{"formula": "RuNiSi2", "sg": "P21", "case": "(100) surface, 4.6 Å film", "xc": "PET-OMat-S (machine-learned potential)", "E_surf [J m-2]": 2.30}